Computed values

DFT (LDA) run on shcherbinaite (vanadia), (010) surface, 17.3 Å thick finished: computed VBM–CBM gap = 0.86 eV; vs expt.: bulk V2O5 (Pmmn): band gap = 2.1 eV
DFT-PBEsol run on AgPt3Au2 in #5 finished: electronic density of states near the Fermi level (within about 0.2 eV) = 0.747 states/eV per atom
PBE0@PBE run on CsCNS in #62, (100) surface, 7.9 Å thick finished: computed smallest valence-to-conduction band gap at the same k-point = 5.867 eV
DFT (r2SCAN) run on Al6PSb4As in Pm finished: average electron effective mass = 0.22 mₑ
DFT (r2SCAN) run on LiNbO3-type lithium metatantalate finished: K0 = 134 GPa; vs expt.: bulk modulus = 126.36 GPa (trigonal, 298 K, Hill average of measured adiabatic single-crystal elastic constants)
DFT-PBE run on ZrGe, (10-10) film, about 10 Å thick (remark: doubtful) finished: electronic density of states near the Fermi level (within about 0.2 eV) = 0.295 states/eV per atom
PBE+D3 run on BiAsO4 in I41/a, (001) surface, 8.7 Å film finished: conduction band minimum below the vacuum level = 4.27 eV
DFT-PBEsol run on K3TlCl4 in #221 finished: K0 = 23 GPa
DFT-PBEsol run on cerium monotelluride (CeTe), (110) slab, approximately 8 Å thick, with Bi on the outermost Ce sites finished: largest atomic spin magnetic moment = 0.507 μ_B
DFT-PBE run on clinopyroxene MgGeO3 in C2/c, (001) surface, 10.2 Å film finished: ionisation energy = 6.15 eV
PBE+D3 run on 2H-carborundum, (11-20) surface, 7.7 Å film with H-terminated surfaces finished: ionisation energy = 5.17 eV
RPBE run on MoSi2-type Ti2Zn, (110) surface, 6.4 Å thick finished: electronic density of states near the Fermi level (within about 0.2 eV) = 1.562 states/eV per atom
PW91 run on bismuth oxyselenide (Bi2O2Se) in #139, (101) surface, 3.7 Å thick finished: ionisation energy = 4.83 eV; vs expt.: Bi2O2Se (I4/mmm): ionisation energy = 5.1 eV (n-type, valence band level)
SCAN run on Al2PAs in #8 (remark: doubtful: it includes the strain energy of another functional's geometry) finished: formation energy from the elements = -0.68 eV atom⁻¹
rev-vdW-DF2 run on hcp Hf in P63/mmc, (10-10) surface, 21.9 Å film finished: electronic density of states near the Fermi level (within about 0.2 eV) = 1.022 states/eV per atom
hybrid DFT (HSE06) run on titanium orthosilicate (TiSiO4) in #65 finished: computed maximum bandgap in the neighbourhood of the Fermi energy = 2.711 eV, computed gap between the highest occupied and lowest unoccupied levels = 2.711 eV